First-principles data

Formula, Space group, Method, Result
monoclinic KCu(HSeO3)2Br, "P2/c, No. 13", r2SCAN, distance to the next valence band of its spin 0.34 eV
Ba6As3Se, P21/c, HSE06, calculated band gap 0.00 eV
monoclinic RbMnP2S7, "C2, No. 5", r2SCAN+rVV10, spin polarisation of current 100 %
orthorhombic La2Pd3Al9, "Cmcm, No. 63", r2SCAN, reflectance (450 nm) 57 %; reflectance (550 nm) 57 %; reflectance (633 nm) 57 %; reflectance (650 nm) 58 %